| compound | symmetry | case | method | remark | extraordinary minus ordinary refractive index |
|---|---|---|---|---|---|
| CaBiO₃ | R3, #146 | at 10 GPa | r²SCAN | doubtful | -0.015 |
| Mg₂CdZnTe₄ | P4̄m2, #115 | - | r²SCAN | doubtful: two programs disagree under PBEsol | -0.020 |
| LiBaSrO₆I | R3, #146 | - | r²SCAN | - | 0.000 |
| ScRhZn4 | F-43m | - | GGA-PBEsol | - | 0.000 |
| Ruddlesden-Popper barium orthoplumbate | - | - | r²SCAN | doubtful: two programs disagree under PBEsol | 0.025 |
| YTeF | P6₃mc, #186 | on the lattice of YSeF | r²SCAN | doubtful: two programs disagree under PBEsol | 0.104 |
| Pb₂HfTiO₆ | R3, #146 | on the lattice of Pb2HfZrO6 | r²SCAN | doubtful: two programs disagree under PBEsol | -0.219 |